We ran r²SCAN+rVV10 on a (110) slab of half-Heusler ScPtSb (atoms: as cut, against: CdTe) and found that its semi-local DFT ionization potential (IP) is 4.27 eV and its χ (semilocal DFT) is 3.52 eV.
When the (01-12) surface of Cd2ZnO3 (space group P-3m1) is calculated with r²SCAN+rVV10, the semi-local DFT ionization potential (IP) is 5.05 eV and the χ (semilocal DFT) is 4.63 eV.
We ran DFT (r2SCAN) on a (100) slab of tetragonal Mg1 N2 Zr1 (space group I4₁/amd, tetragonal) and found that its semi-local DFT ionization potential (IP) is 4.24 eV and its χ (semilocal DFT) is 3.23 eV.
We ran r²SCAN+rVV10 on the (210) surface of Hg4BeSe5 (space group I-4) and found that its semi-local DFT ionization potential (IP) is 5.57 eV and its χ (semilocal DFT) is 5.37 eV.
When a (100) slab of zinc gallate spinel is calculated with DFT (r2SCAN), the semi-local DFT ionization potential (IP) is 6.84 eV and the χ (semilocal DFT) is 3.60 eV.
We ran r²SCAN+rVV10 on a (112̄0) slab of hexagonal Al₂CO (aluminum monoxycarbide) (space group P6₃mc, hexagonal) and found that its semi-local DFT ionization potential (IP) is 4.70 eV and its χ (semilocal DFT) is 2.80 eV.
When a (0001) slab of rhombohedral As2 Se1 Te2 (space group R3̄m, rhombohedral) is calculated with r²SCAN+rVV10, the semi-local DFT ionization potential (IP) is 4.82 eV and the χ (semilocal DFT) is 4.22 eV.
When a (112̄0) slab of rhombohedral MgHfO₃ (magnesium hafnate) (space group R3̄, rhombohedral) is calculated with r²SCAN+rVV10, the semi-local DFT ionization potential (IP) is 7.90 eV and the χ (semilocal DFT) is 2.30 eV.
We ran r²SCAN+rVV10 on a (110) slab of tetragonal Bi1 Ga2 S4 (space group P4/nnc, tetragonal) and found that its semi-local DFT ionization potential (IP) is 5.64 eV and its χ (semilocal DFT) is 2.80 eV.
When a (001) slab of orthorhombic Ba2 O7 Ta2 (space group Immm, orthorhombic) is calculated with r²SCAN+rVV10, the semi-local DFT ionization potential (IP) is 4.85 eV and the χ (semilocal DFT) is 2.15 eV.
When a (001) slab of tetragonal Ge1 Mn1 O4 Zn1 (space group P4₃22, tetragonal) is calculated with r²SCAN+U+rVV10, the semi-local DFT ionization potential (IP) is 4.87 eV and the χ (semilocal DFT) is 3.61 eV.
When the (010) surface of Ca4N2S (space group Pnma) is calculated with r²SCAN+rVV10, the semi-local DFT ionization potential (IP) is 2.86 eV and the χ (semilocal DFT) is 0.45 eV.